Calculated properties

TPSS predicts that SrMgGa2 (space group Fm-3m) has a formation energy of -0.3 eV per atom. HSE06 predicts that Y2VFeO2Se4 (space group C2/m) (remark: doubtful) has a formation energy of -2.0 eV per atom.